Computed values

According to r2SCAN meta-GGA, β-Cr2N [P-31m] (at 12 GPa) has an electronic density of states near the Fermi level (within about 0.2 eV) of 1.000 states/eV per atom.

At the r2SCAN+rVV10 level, CoNiAl₂ [P4/mmm] shows an electronic density of states near the Fermi level (within about 0.2 eV) of 0.537 states/eV per atom and an average Fermi velocity of 3.671 10⁵ m/s.

According to HSE06 hybrid DFT, Li₂Si₃O₇ (lithium trisilicate) [Pbcm] (uniaxial strain ε = -1.6% along [100]) has a conduction-band effective mass of 0.54 m0.

According to mBEEF, HgAl₄As₄Se [R3m] has a directional harmonic mean hole mass ⟨1/m_h*⟩⁻¹ of 0.364 m0.

At the r2SCAN+SOC level, Ta₃MoN₂ [P3m1] (ε_biax = -3% in the (0001) plane) shows an electronic density of states near the Fermi level (within about 0.2 eV) of 0.500 states/eV per atom, an E(ε) − E(0) of 21.07 meV/atom and an average in-plane stress (tensile positive) of -9.356 GPa.

At the DFT (PBEsol) level, ordered BaHf₀.₅Zr₀.₅F₆ [C222] shows a cell volume per atom of 15 Å3/atom.

At the r2SCAN meta-GGA level, Mg6S5Se [C2/m] (remark: doubtful) shows a conduction-band effective mass of 0.34 m0.

According to DFT (PBEsol), TaP (tantalum monophosphide) [I4₁md] (ε_biax = +3% in the (100) plane) (remark: doubtful: two programs disagree under PBEsol) has an optical constant k at λ = 589 nm of 2.528.

According to LDA+SOC, Mg₆SnSiNF [F4̄3m] (uniaxial strain ε = -0.8% along [111]) has a cell volume per atom of 16 Å3/atom.

At the HSE06 hybrid DFT level, K₂CdGeSe₃S [Cm] shows a calculated bandgap of 3.0 eV.

At the DFT (PBEsol) level, Ca₅Bi₂OSe [P4/mmm] shows a B_0 of 49 GPa.

According to PET-MAD-S 1.6 (machine-learned potential), Hg₃SnS₄ [Pm3̄m] has a Voigt–Reuss–Hill shear modulus of 19.48 GPa, an E_VRH of 53.39 GPa, a C11 of 90.38 GPa, a C12 of 57.89 GPa, a C44 of 21.99 GPa and a ν (Hill average) of 0.370.

At the HSE06 hybrid DFT level, TlGa₂ [I4/mmm] (remark: doubtful: it relaxed to a cell whose proportions differ from the given one's by over 8%) shows a cell volume per atom of 23 Å3/atom.

According to DFT (PBEsol), NaMgBiI₆ [P312] has a crystal density of 4.869 g/cm³, an avg. NN distance r_NN of 2.959 Å, an a-axis lattice constant of 7.545 Å, a c of 7.041 Å and a ⟨d⟩ from the Na site to its 6 NNs of 3.224 Å.

At the DFT (PBEsol) level, Ni2In-type calcium dihydride [P6₃/mmc] (initial space group Cmcm) shows an absorption edge at α = 10 μm⁻¹ of 2.244 eV, a R(589 nm) of 24.97 %, a n(589 nm) of 2.982, an optical constant k at λ = 589 nm of 0.202, a n(193 nm) of 1.267 and an optical constant k at λ = 193 nm of 1.498.

According to HSE06+BSE, MgHg2F6 [P-31m] has a lowest direct exciton binding energy of 1.247 eV, an energy of the lowest optically active exciton of 3.168 eV and a real part of the complex refractive index at 589 nm with excitonic effects of 1.771.